Simulation summary

Calculations on an O atom (bonded to 4 In; 2.74 Å from the defect) at an O vacancy (charge +2; the missing O was bonded to 3 In; nearest metals In at 2.0 Å, In at 2.5 Å, In at 3.4 Å, In at 3.5 Å and In at 3.7 Å) in a-InZnO (In:Zn = 2:1) with HSE06 on r2SCAN geometries (remark: such values missed their lab check; a learned potential made the glass) yield a ¹⁷O quadrupole coupling constant (C_Q) of 1.67 MHz.
With harmonic transition-state theory on RPBE//rev-vdW-DF2, we obtain for NH3* → NH2* + H* on Mo(321) precovered with 3.0 (CH3)3CN/nm² (lateral cell area: 1.67 nm²) (remark: the layer has a lower arrangement that the search missed; counts from the reactant's rearranged layer; the top may be too high, as its layer is in a higher form than the reactant's; the search may have missed a lower arrangement of the layer; any barrier to entering the layer is left out) a log10 of the reactive uptake coefficient at 300 °C, excluding site blocking by the layer of -10.3.
With PBEsol, we obtain for the band of the antisymmetric Al-C stretch of CH3 bonded to Al (mixed with the skeletal bend at Al bonded to two C and two O; one mode per cell) at the reacting site before the step O-H* + O-AlMe2* → (O)2AlMe* + CH4 (earlier: AlMe3 monomer binds at O-H and loses Me as CH4) on a-InGaZnO4 terminated by OH at an areal density of 6.9 nm⁻² (A_cell = 1.2 nm²) (remark: such values missed their lab check in r2SCAN+rVV10; one small patch, and a learned potential made the glass) a harmonic vibrational frequency of 664 cm-1.
Calculations on F at the Σ5 (001) twist GB in fcc Cu (area per solute atom of 0.64 nm²) with RPBE (remark: only its sign in r2SCAN was checked against measurements) yield a ΔW_sep per solute atom (Rice-Wang), solute at the most stable site of either fracture surface, negative for embrittlement of -1.73 eV.
Calculations on a defect pair of substitutional Te and substitutional S in diamond cubic Si (spin state with total moment 0 μB for defect charge +2 and 1 μB for defect charge +1) with DD-r2SCAN (remark: such values missed their lab check) yield a vertical transition energy for radiative electron capture, initial charge state +2 of 0.38 eV, a Franck-Condon photoionization energy for electron release from charge +1 of 0.44 eV, a vertical emission energy for recombination of a valence band hole with the defect in charge state +1 of 0.71 eV and an E_opt (vertical), hole photoionization to the valence band from charge +2 of 0.76 eV.
Calculations on a defect pair of H in an interstitial position and a substitutional S impurity at the O site in alpha-quartz SiO2 in P3221 (total spin moment of 1 μB in the 0 charge state and 0 μB in the -1 charge state, with a metastable structure in the 0 charge state) with r²SCAN (remark: one charge is never the lowest (negative U); such values missed their lab check) yield a lattice relaxation energy in charge state 0, starting from the relaxed structure of charge state -1 of 1.34 eV, a Huang–Rhys factor in charge state 0, starting from the geometry of charge state -1 of 47, a 1D effective phonon energy ħΩ, charge 0, 0/-1 CCD of 23 meV, a lattice relaxation energy in charge state -1, starting from the relaxed structure of charge state 0 of 1.29 eV, a Huang–Rhys factor in charge state -1, starting from the geometry of charge state 0 of 47 and a 1D effective phonon energy ħΩ, charge -1, 0/-1 CCD of 21 meV.
With CCSD(T)//ωB97X-D3(BJ), we obtain for gaseous ZrH4 (name: zirconium tetrahydride) an EA_ad of 0.94 eV.
With optB86b-vdW on r2SCAN geometries, we obtain for a substitutional Fe impurity at the Mo site in MoP in P-6m2 (Δμi ≤ 0 and vacancy E_f ≥ 0 as the only bounds on the rich limits, no limits from other compounds) (remark: not checked against measurements) a heat of solution of bulk iron at the Mo-rich limit of 1.15 eV and a heat of solution of bulk iron at the P-rich limit of -0.22 eV.
With r2SCAN+rVV10//rev-vdW-DF2, we obtain for the dissociation of adsorbed SiOCH(CH3)2 into adsorbed CH3CH(CH3)O and adsorbed Si on the Si/Ti-terminated (0001) surface of Ti5Si3 (remark: not checked against measurements; run without spin, with rev-vdW-DF2's change with spin added; the program warned about an electronic state) a surface reaction energy ΔE, each adsorbate in its own cell of -1.43 eV.
Calculations on a C atom (in C11H10Co2O5; bonded to O and Co, and to Pt of the surface; one of 3 alike) of the adsorbed product of the step CCTBA → CO* + C11H10Co2O5* (CCTBA dissociates at its Co-C bond) on bare Pt(111) (coverage 0.94 per nm²) with RPBE ΔSCF on r2SCAN+rVV10 geometries (remark: its lab check passed, but had no case like this; the program warned about the relaxation's electronic state; the product may have lower forms) yield a C 1s core-level binding energy relative to EF (calibrated against one experimental peak) of 285.65 eV.
Calculations on an O atom (bonded to 2 Ga and 2 Zn at 1.86 to 2.30 Å) in a-GaZnO (Ga:Zn = 1:5) (sample 7, generated by quenching, no defect introduced) with r²SCAN (remark: such values missed their lab check; a learned potential made the glass) yield a ¹⁷O quadrupole coupling constant (C_Q) of -3.49 MHz and a quadrupolar asymmetry parameter ηQ of 0.69.
Calculations on a substitutional Be impurity at the Al site in wurtzite AlN in P63mc (spin state with total moment 1 μB for defect charge 0 and 0 μB for defect charge -1) with HSE06 yield a ΔQ (0/-1) of 2.08 amu^½ Å and a largest shift in atomic position between the relaxed 0 and -1 charge states of 0.45 Å.